We ran SevenNet-0+D3(BJ) (machine-learned potential) on a sheet of Sb2OTe2 [C2/m] (1 layer) and found that its cleavage energy is 0.43 J/m². We ran r2SCAN+D3(BJ) on a nanosheet of LiOH (anhydrous lithium hydroxide) [P4/nmm] (1-layer-thick film) and found that its cleavage energy is 0.42 J/m². When a nanosheet of Td-tungsten(IV) telluride (1-layer-thick film) is calculated with PBE+D3(BJ), the cleavage energy is 0.58 J/m². When a nanosheet of Ti₄S₄TeSe₃ [P3m1] (number of layers: 2) is calculated with PBE+D3(BJ), the cleavage energy is 0.56 J/m². When a sheet of SnSSe [Cm] (2 layers) is calculated with PBE+D3(BJ), the cleavage energy is 0.35 J/m². We ran LDA on a nanosheet of MoSeTe [P3m1] (number of layers: 4) and found that its cleavage energy is 0.27 J/m². We ran LDA (VWN) on a nanosheet of WS₂ (tungsten(IV) sulfide) [P6₃/mmc] (number of layers: 3) (remark: doubtful: it includes the strain energy of another functional's geometry) and found that its cleavage energy is 0.21 J/m². We ran PET-OMat-S+D3(BJ) (machine-learned potential) on a nanosheet of InGaTe₂ [P6₃mc] (number of layers: 3) and found that its cleavage energy is 0.31 J/m². When a sheet of VSnS4 [P2/m] (1 layer) is calculated with PBE+D3(BJ), the cleavage energy is 0.44 J/m². When a nanosheet of Ga₂TeSe [R3m] (number of layers: 4) is calculated with PBE+D3(BJ), the cleavage energy is 0.33 J/m². We ran rev-vdW-DF2 on a nanosheet of TiMoTe₄ [C2/m] (1-layer-thick film) and found that its cleavage energy is 0.41 J/m². When a sheet of TaS2 [R-3m] (1 layer) is calculated with PBE+D3(BJ), the cleavage energy is 0.57 J/m². We ran PBE+D3(BJ) on a nanosheet of In₄Se₃S [Pmn2₁] (number of layers: 2) and found that its cleavage energy is 0.29 J/m². When a nanosheet of Mo₃SSe₅ [Cm] (number of layers: 3) is calculated with optB88-vdW (remark: doubtful: it includes the strain energy of another functional's geometry), the cleavage energy is 0.36 J/m². We ran PBE+D3(BJ) on a nanosheet of WMo₂S₂Se₄ [Cm] (1-layer-thick film) and found that its cleavage energy is 0.55 J/m². We ran PET-MAD-S 1.6+D3(BJ) (machine-learned potential) on a nanosheet of Sb₄S₃Te₃ [Cm] (number of layers: 2) and found that its cleavage energy is 0.31 J/m². We ran PBE+D3(BJ) on a nanosheet of 1T-hafnium(IV) selenide (number of layers: 3) and found that its cleavage energy is 0.46 J/m². We ran PET-MAD-S 1.6+D3(BJ) (machine-learned potential) on a nanosheet of β-indium(II) selenide (number of layers: 2) and found that its cleavage energy is 0.31 J/m². When a nanosheet of W₂MoS₄Se₂ [Cm] (1-layer-thick film) is calculated with PBE+D3(BJ), the cleavage energy is 0.56 J/m². When a nanosheet of GeSb₂SeTe₃ [R3m] (1-layer-thick film) is calculated with LDA, the cleavage energy is 0.31 J/m². When a sheet of GeCrTe3 [R-3] (1 layer) is calculated with PBE+D3(BJ), the cleavage energy is 0.44 J/m². We ran rev-vdW-DF2 on a nanosheet of WMoO₆ [Pmn2₁] (number of layers: 2) and found that its cleavage energy is 0.30 J/m². When a nanosheet of PbSb₂Te₄ [R3̄m] (1-layer-thick film) is calculated with r2SCAN+rVV10, the cleavage energy is 0.31 J/m². We ran PBE+D3(BJ) on a nanosheet of InGaSSe [R3m] (number of layers: 3) and found that its cleavage energy is 0.31 J/m².